DFT results

amorphous Sn54Zn26Mg20 oxide by r²SCAN+rVV10 (remark: a learned potential made the glass) → density 5.811 g/cm³, Young's modulus 112 GPa, mean coordination of the cations 5.24, mean bond length 2.040 Å, formation energy -1.90 eV/atom
amorphous ZrLaYHfO$_x$ (Zr:La:Y:Hf = 35:24:21:20) by r²SCAN+rVV10 (remark: a learned potential made the glass) → density 6.426 g/cm³, Young's modulus 122 GPa, mean coordination of the cations 6.60, mean bond length 2.262 Å, formation energy -3.76 eV/atom
amorphous InZnGaSnO$_x$ (In:Zn:Ga:Sn = 51:31:9:9) by r²SCAN+rVV10 (remark: a learned potential made the glass) → density 6.423 g/cm³, Young's modulus 114 GPa, mean coordination of the cations 5.13, mean bond length 2.087 Å, formation energy -1.74 eV/atom
amorphous SnSiMgO$_x$ (Sn:Si:Mg = 66:20:14) by r²SCAN+rVV10 (remark: a learned potential made the glass) → density 5.337 g/cm³, Young's modulus 115 GPa, mean coordination of the cations 5.35, mean bond length 1.991 Å, formation energy -2.10 eV/atom
amorphous Mo–Ir (71 at.% Mo and 29 at.% Ir) by r²SCAN (remark: a learned potential made the glass) → density 13.13 g/cm³, mean coordination 12.5, mean bond length 2.837 Å, formation energy 0.0824 eV/atom
amorphous Si61B26Ba13 oxide by r²SCAN+rVV10 (remark: a learned potential made the glass) → density 2.770 g/cm³, Young's modulus 50.2 GPa, mean coordination of the cations 4.31, mean bond length 1.884 Å, formation energy -2.92 eV/atom
amorphous Si-Y-Mg-O-N (cation ratio Si:Y:Mg = 80:14:6, N/(N+O) = 0.5) by r²SCAN+rVV10 (remark: a learned potential made the glass) → density 3.191 g/cm³, Young's modulus 144 GPa, mean coordination of the cations 4.30, mean bond length 1.847 Å, formation energy -2.09 eV/atom
amorphous Y-Hf-O-N (cation ratio Y:Hf = 55:45, N/(N+O) = 0.27) by r²SCAN+rVV10 (remark: a learned potential made the glass) → density 7.175 g/cm³, Young's modulus 128 GPa, mean coordination of the cations 5.90, mean bond length 2.231 Å, formation energy -3.21 eV/atom